PBEsol run on tetragonal HfTiIr4Zn2 (I-4m2, tetragonal), +1.6% biaxial strain in the (001) plane, other dimensions held finished: density of states within about 0.4 eV of the Fermi energy = 0.420 states/eV per atom, E(ε) − E(0) = 10.60 meV atom⁻¹, half-trace of the in-plane stress tensor (compression negative) = 7.142 GPa
PBEsol run on triclinic ZnInGaSe3Te (P1, triclinic), +2.4% uniaxial strain along [100] finished: mean atomic volume = 27.1 Å3/atom
r2SCAN run on Cu3Au-type HfPt3 finished: density of states within about 0.2 eV of the Fermi energy = 0.059 states/eV per atom, VRH shear modulus G = 120.8 GPa, Hill Young's modulus EH = 312.3 GPa, elastic constant C11 = 383.1 GPa, elastic constant C12 = 185.7 GPa, elastic constant C44 = 138.2 GPa
SevenNet-l3i5 (machine-learned potential) run on rhombohedral Sb6TeO12 (R-3, rhombohedral) finished: formation enthalpy = -1.24 eV atom⁻¹